Computed values

Calculations on tetragonal TaScSr2O6 (P4/mmm) with r2SCAN yield an electron effective mass m* of 0.62 m_e.

With LDA, we obtain for cubic TaScCa2O6 (Fm-3m) an electron effective mass m* of 0.51 m_e.

Calculations on Li4Zn4AsP3 (Cm) with vdW-DF2 yield an electron effective mass m* of 0.06 m_e.

Calculations on monoclinic ScTaO4 (scandium orthotantalate) (P21/c) with PBEsol yield an electron effective mass m* of 0.65 m_e.

Calculations on monoclinic Zn2Be2Te3S (Cm) with r2SCAN yield an electron effective mass m* of 0.26 m_e.

With PBEsol, we obtain for cubic TiAu3NaTe4 (P-43m) an electron effective mass m* of 0.27 m_e.

Calculations on rhombohedral TlAg2NaCl6 (R3) with r2SCAN yield an electron effective mass m* of 0.58 m_e.

With PBEsol, we obtain for trigonal CdScCsBr6 (P312) (remark: doubtful) an electron effective mass m* of 1.06 m_e.

Calculations on monoclinic Mg2CaBaSr2P2As2 (Cm) with PBEsol yield an electron effective mass m* of 0.37 m_e.

Calculations on rhombohedral In8P7As (R3m) with r2SCAN yield an electron effective mass m* of 0.06 m_e.

With LDA, we obtain for tetragonal Al3CuAs2Se2 (P-4m2) an electron effective mass m* of 0.11 m_e.

With PBEsol, we obtain for CsNaCl2 (P4/nmm) an electron effective mass m* of 0.40 m_e.

With LDA, we obtain for cubic PtNi3Ti4Ge4 (P-43m) an electron effective mass m* of 0.79 m_e.

Calculations on tetragonal InBN2 (P-4m2) with PBEsol yield an electron effective mass m* of 0.16 m_e.

Calculations on trigonal PbRaSeO6 (P312) with PBEsol yield an electron effective mass m* of 0.38 m_e.

With rev-vdW-DF2, we obtain for Cd5ZnSe3STe2 (Cm) (remark: doubtful: the gap is so narrow that the bands may be inverted) an electron effective mass m* of 0.05 m_e.

With r2SCAN, we obtain for Sn2Zn2Se3Te (Cm) (remark: doubtful) an electron effective mass m* of 0.25 m_e.

With PBEsol+D3, we obtain for monoclinic BiPS2I2 (Pm) an electron effective mass m* of 0.27 m_e.

Calculations on MgHg2Pb2S5 (Imm2) with PBEsol yield an electron effective mass m* of 0.34 m_e.

With BEEF-vdW, we obtain for KLaGe2O6 (Imm2) an electron effective mass m* of 0.47 m_e.

Calculations on cubic BaSiF6 (barium silicofluoride) (Fm-3m) with PBEsol yield an electron effective mass m* of 0.61 m_e.

With mBEEF, we obtain for MgCdZn2Te4 (P-42m) an electron effective mass m* of 0.13 m_e.

With LDA, we obtain for orthorhombic ZnSbI (Cmcm) an electron effective mass m* of 0.13 m_e.

Calculations on monoclinic ZrTl2Cl4IBr (Cm) with rSCAN yield an electron effective mass m* of 1.87 m_e.